chalcopyrite InLiSe2 was studied in r²SCAN with spin-orbit coupling, where its overall share of the valence edge's spins on one axis in r2SCAN equals 50 %, its spin splitting at the conduction edge in r2SCAN equals 0.000 meV, its linear coefficient of the conduction edge's spin splitting in r2SCAN equals 0.02 eV Å, its share of Rashba's pattern in the conduction edge's spins in r2SCAN equals 0.00 % and its valley splitting of the valence edge in r2SCAN equals 0.000 meV.